Calculated properties

methylated a-SiO$_2$ (SiOCH model) with 2.8 Si-CH$_3$ and 1.4 OH per nm², reaction O-H* + RuCpEt(CO)2 → O-RuEt(CO)2* + CpH (RuCpEt(CO)2 = dicarbonyl(cyclopentadienyl)(ethyl)ruthenium) at a full inhibitor layer of acetic acid (bound by AcOH + OH* → C2H3O2* + H2O; 0.7 per nm²), surface cell area 1.45 nm² by r²SCAN+rVV10 (remark: one patch of a glass that a learned potential made; the slab may have a lower form) -> Bader charge of the reacting O atom at the transition state -1.44 e, Bader charge of the reacting H atom at the transition state 0.40 e, Bader charge of the reacting Ru atom at the transition state 0.98 e, Bader charge of the reacting C atom at the transition state -0.17 e
bare amorphous HfO2, etch step Cl2(g) → Cl (on 1 Hf and 1 O) + Cl (on 1 Hf) (Cl2 breaking its Cl-Cl bond), 1.19 nm² cell by r²SCAN+rVV10 (remark: one patch of a glass that a learned potential made) -> Bader charge of the reacting O atom at the transition state -1.35 e, Bader charge of the reacting Hf atom at the transition state 2.67 e